Task: estimate the r²SCAN result for Ca3Al2Sn2 [Immm].
Answer: colour parameter L* 74, a* (CIELAB colour) 0.00, b* value 0.00 and C* (CIELAB color) 0.00

Task: estimate the r²SCAN result for La6Zn5Bi [Cmmm].
Answer: closest La–Zn contact distance 3.14 Å and closest La–Bi contact distance 3.33 Å

Q: What does r2SCAN shifted to the HSE06 gap give for KCaCoH6 [F-43m]?
A: The E_onset (direct absorption, α = 10/μm) is 5.97 eV, the direct absorption coefficient at 589 nm is 0.00 per μm and the η_max of an ideal 0.5 μm thick solar cell (direct transitions only) is 0.0 %.

Q: What does r²SCAN give for Ba2IrGa3 [P63/mmc]?
A: The average imaginary part of the interband relative permittivity (800–2500 nm) is 28.

Q: What does r²SCAN give for BaZnSn [P-6m2]?
A: The partial DOS of Ba 5d states at E_F per eV and Ba atom is 0.42, the partial DOS of Zn 3d states at E_F per eV and Zn atom is 0.003, the partial DOS of Sn 5s states at E_F per eV and Sn atom is 0.006 and the partial DOS of Sn 5p states at E_F per eV and Sn atom is 0.21.

Q: What does r²SCAN give for GdY2Mg3ZnTl2 [Amm2]?
A: The magnetization M is 0.00 μB/atom.

Q: What does r²SCAN give for Li2Tm3Ge3 [Cmcm]?
A: The lithium electric field gradient (V_zz) is -0.05 ×10²¹ V/m², the η_Q(Li) is 0.55, the Li quadrupolar coupling constant C_Q (absolute value) is 0.046 MHz and the highest-frequency Li NQR line is 0.024 MHz.

Q: What does r²SCAN give for Ca3Zn4Sn2 [C2/m]?
A: The C46 is -7.8 GPa.

Q: What does r²SCAN give for Zr4CoCuP2 [Pm]?
A: The Cu quadrupolar coupling constant C_Q (absolute value) is 16.7 MHz and the highest-frequency Cu NQR line is 8.82 MHz.

Q: What does r2SCAN+U+rVV10 give for RbLiMn2I8 [P-3]?
A: The rubidium electric field gradient (V_zz) is -0.07 ×10²¹ V/m², the η_Q(Rb) is 0.00, the Rb quadrupolar coupling constant C_Q (absolute value) is 0.233 MHz, the highest-frequency Rb NQR line is 0.116 MHz, the lithium electric field gradient (V_zz) is 0.00 ×10²¹ V/m² and the manganese electric field gradient (V_zz) is 0.08 ×10²¹ V/m².

Q: What does r²SCAN give for Ag2PdAlF6 [P-1]?
A: The hole mass 5° off [01−1] is 3.1 mₑ and the hole effective mass at 13° from the a* axis is 11 mₑ.

Q: What does r2SCAN+U give for LiFeW2O8 [C2/c]?
A: The B/G is 1.90, the longitudinal wave speed c_L is 5.34 km s⁻¹, the shear sound velocity is 2.97 km s⁻¹, the Debye velocity is 3.31 km s⁻¹, the Debye temperature T_D is 445 K and the lower limit of lattice thermal conductivity is 1.3 W/m-K.

Q: What does r²SCAN give for ScPt [Cmcm]?
A: The hyperbolic bandwidth is 0.00 eV and the average imaginary part of the interband relative permittivity (800–2500 nm) is 36.

Q: What does r²SCAN give for Y2Ru3IrGe4 [P-4m2]?
A: The average volume per atom is 17.6 Å^3/atom.

Q: What does r²SCAN give for calcium bismuth tantalate [C2/m]?
A: The shear elastic modulus is 54.2 GPa, the modulus of elasticity is 134 GPa, the Poisson ratio (ν) is 0.24, the mass density is 8.34 g/cc, the bulk modulus (K) is 67.0 GPa and the A^U is 5.7.

Q: What does r²SCAN give for Ag5(AsO4)F2 [Amm2]?
A: The formation energy relative to the convex hull is 24 meV/atom, the energy of cohesion is 3.40 eV per atom and the mass density is 6.85 g/cc.